First-principles data

Task: estimate the r²SCAN result for ZrPdSn (Pnma).
Answer: magnitude of the Pd quadrupole coupling constant 27.8 MHz, highest NQR transition frequency for Pd 7.95 MHz, electric field gradient Vzz at Sn 7.88 ×10²¹ V/m² and ηQ(Sn) 0.12

Q: What does HSE06 give for Y2ZrTe4 (#12)?
A: The calculated band-gap energy is 0.0 eV.

Task: estimate the r2SCAN+rVV10 result for C18H10Cl2N2O (#2).
Answer: energy above the convex hull 393 meV atom⁻¹, E_coh 5.33 eV per atom and D_calc 1.52 g/cm^3

Task: estimate the r²SCAN result for FeCoGa (#107).
Answer: E_form -0.1 eV per atom

Task: estimate the r²SCAN result for ThPtAs (#156).
Answer: bare intraband plasma frequency ħω_p 3.52 eV, smallest principal Drude plasma energy ħω_p 2.89 eV, lowest volume plasmon energy Ep 0.98 eV, interband transition threshold 0.97 eV, energy width of the transparent range above the plasmon 0.00 eV and solar absorptance αs (opaque) 54 %

Task: estimate the r²SCAN result for K4U5O15(TeO3)2 (P-1).
Answer: electric field gradient Vzz at Te -47.9 ×10²¹ V/m² and ηQ(Te) 0.27

Q: What does r²SCAN give for La2PtP2 (#194)?
A: The second-order elastic constant C11 is 161 GPa, the second-order elastic constant C12 is 81.1 GPa, the second-order elastic constant C13 is 70.9 GPa, the second-order elastic constant C33 is 144 GPa and the second-order elastic constant C44 is 52.3 GPa.

Q: What does r2SCAN+U give for MnSnWO6 (#163)?
A: The separation of the two highest valence bands in the VBM spin channel is 0.15 eV.

Task: estimate the r²SCAN result for Cr2Pt6B (#225).
Answer: bare intraband plasma frequency ħω_p 4.11 eV, lowest volume plasmon energy Ep 21.62 eV, localised surface plasmon Q factor (−ε1/ε2) for 633 nm light 0.05, solar absorptance αs (opaque) 37 %, visible transmittance T_vis at a film thickness of 10 nm 15 % and ⟨ε2^inter⟩ (800–2500 nm) 36

Q: What does r²SCAN give for La2AgSn (#11)?
A: The second-order elastic constant C11 is 91.9 GPa, the second-order elastic constant C12 is 35.5 GPa, the second-order elastic constant C13 is 37.0 GPa, the second-order elastic constant C22 is 87.6 GPa, the second-order elastic constant C23 is 41.6 GPa and the second-order elastic constant C33 is 71.3 GPa.

Task: estimate the r²SCAN result for AgZnPS4 (Pna21).
Answer: Pugh's ratio B/G 1.92, longitudinal acoustic velocity 4.31 km/s, shear-wave speed cs 2.39 km/s, vm 2.66 km/s, Debye temperature θD 288 K and minimum lattice thermal conductivity κ_min 0.67 W/(m K)

Task: estimate the r2SCAN+U+rVV10 result for Rb3CrCl7 (#127).
Answer: E_form -1.7 eV per atom

Q: What does r²SCAN give for SrIr2SiAs (#107)?
A: The Re(ε) at 633 nm is 5.2 and the Im(ε) at 633 nm is 17.

Q: What does HSE06 give for (N2H6)(C2O2N8) (P-1)?
A: The calculated band-gap energy is 4.4 eV.

Q: What does r2SCAN+rVV10 give for C13H14Cl2N2O2RuS (P-1)?
A: The electron effective mass at 7° from the a axis is 9.3 m_0 and the me* at 9° from [111] is 15 m_0.

Task: estimate the r²SCAN result for LaYPd4Si4 (#123).
Answer: second-order elastic constant C11 210 GPa, second-order elastic constant C12 72.7 GPa, second-order elastic constant C13 110 GPa, second-order elastic constant C33 213 GPa, second-order elastic constant C44 69.9 GPa and second-order elastic constant C66 46.4 GPa